{"compound": "a-In–Ga–Zn–O with cation ratio In:Ga:Zn = 1:1:2", "system": "O atom (bonded to 1 Ga and 3 Zn; 3.40 Å from the defect) at an O vacancy (charge 0; the missing O was bonded to 2 In and 2 Zn; nearest metals Zn at 1.7 Å, In at 2.2 Å, In at 2.6 Å, Zn at 3.0 Å and Ga at 3.1 Å)", "method": "DFT (r2SCAN)", "remark": "such values missed their lab check; a learned potential made the glass", "C_Q (e²qQ/h) of ¹⁷O [MHz]": 3.65, "asymmetry parameter η of the electric field gradient tensor": 0.22}
{"compound": "melt-quenched amorphous InGaZnO4 (quench rate 270 K/ps)", "system": "O atom (bonded to 1 In and 3 Zn; 3.78 Å from the defect) at an O vacancy (charge 0; the missing O was bonded to 2 In and 2 Zn; nearest metals Zn at 1.5 Å, Zn at 1.9 Å, In at 1.9 Å, In at 2.4 Å and Ga at 3.5 Å)", "method": "LAK on r2SCAN geometries", "remark": "such values missed their lab check; a learned potential made the glass", "C_Q (e²qQ/h) of ¹⁷O [MHz]": 2.31}